Crystal; Space group; System; Theory; Result
CaSb; P6₃/mmc, #194; -; DFT (r2SCAN); atomic volume 32.6 Å^3/atom
NbNi₂Zn₃; P4/mmm, #123; Pt substituting for Ni (Pt_{Ni}), 1 in 8; MACE-MPA-0 (machine-learned potential); substitution energy E_sub -0.60 eV
LaH2Cl; R-3m; sheet, 1 layer; r²SCAN+D4; E_f -1.46 eV atom⁻¹
SrCa₂YPd; P4/mmm, #123; neutral Sr self-interstitial (Srᵢ), 30-atom cell; hybrid DFT (HSE06); electronic density of states near the Fermi level (within about 0.4 eV) 0.824 states/eV per atom
YbAl2Ge2; -; (0001) film, about 14 Å thick; rMS-RPBEl; WF 4.32 eV
RbNaPtF₆; P312, #149; neutral F vacancy defect (Vac_{F}), 27-atom cell, from the pure elements; DFT (r2SCAN); defect formation energy 3.56 eV
AuTlSb; Pna21; Pb substituting for Tl (site 2 of 2), 1 in 8; DFT (r2SCAN); electronic density of states near the Fermi level (within about 0.4 eV) 0.302 states/eV per atom
VSnPtSe₆; Cm, #8; -; r²SCAN+D3(BJ); average spacing between neighboring layers 5.612 Å